Simulation summary

Q: What does HSE06-D3(BJ)//r²SCAN+rVV10 give for the reaction O-H* + Ni(acac)2 → O-Ni(acac)* + Hacac (first ligand exchange) on α-cristobalite SiO2(101) with 4.9 single silanols per nm² (1.63 nm² cell) (remark: not checked against measurements)?
A: The adsorption energy prior to reaction, negative for binding is -1.45 eV, the net reaction energy including product desorption, from separated reactants to separated products is -0.28 eV, the energy of reaction from isolated reactants to adsorbed products, before any product desorbs is -0.77 eV and the E_des of the gaseous product is 0.49 eV.

Task: estimate the HSE06-D3(BJ)//r²SCAN+rVV10 with a ωB97M-V cluster correction result for the etch step (*Si)GeBr3 + H2O(g) → *SiH + GeBr3(OH)(g) (H2O breaking the last Ge-Si back bond) on Si(111) with a monolayer of H (one on each outermost Si atom) (simulation box with 1.15 nm² in-plane area) (remark: not checked against measurements).
Answer: pre-reaction adsorption energy (negative = favorable) -0.23 eV, reaction energy ΔEr (free reactants → free products) 0.71 eV, ΔE_rxn from isolated reactants to adsorbed products (before desorption) 0.26 eV and desorption energy of the gas-phase product 0.46 eV

Task: estimate the rev-vdW-DF2//r²SCAN+rVV10 result for the etch step (*Si)2(*SiH)GeH + H2O2(g) → (*Si)(*SiH)GeH(OH) + *Si(OH) (H2O2 breaking the Ge-Si back bond) on Si0.5Ge0.5(100)-(2×1), with one H on each dimer atom (reactant-state bonds at one Ge centre: r(Ge–H) = 1.54 Å, r(Ge–Si) = 2.40/2.41/2.44 Å, cell area = 1.22 nm²) (remark: not checked against measurements; one random arrangement of the alloy).
Answer: pre-reaction adsorption energy, negative for a bound state -0.27 eV and ΔE_rxn (separated reactants → product) -3.34 eV

Task: estimate the ωB97M-V//r²SCAN+rVV10 result for the reaction N-H* + HfCl4 → N-HfCl3* + HCl (first ligand exchange) on NH2/NH-terminated β-Si3N4(10-10) (4.5 NH2 nm⁻², 4.5 NH nm⁻²) (slab model with a 1.32 nm² lateral cell) (remark: not checked against measurements).
Answer: adsorption energy prior to reaction, negative for binding -2.27 eV, net reaction energy including product desorption, from separated reactants to separated products -0.64 eV, reaction energy for the lowest-energy site found, between separated reactants and separated products -0.87 eV, energy of reaction from isolated reactants to adsorbed products, before any product desorbs -2.01 eV and E_des of the gaseous product 1.37 eV

Task: estimate the HSE06-D3(BJ)//r²SCAN+rVV10 with a ωB97M-V cluster correction result for the reaction SiH4(g) → SiH3* + H* (dissociative adsorption) at the two atoms of one dimer (bare Ge and bare Ge) on 2×1-reconstructed Ge(001), otherwise H-terminated (slab model with a 2.56 nm² lateral cell) (remark: not checked against measurements).
Answer: adsorption energy prior to reaction, negative for binding -0.43 eV and reaction energy ΔE, separated reactants → product -1.77 eV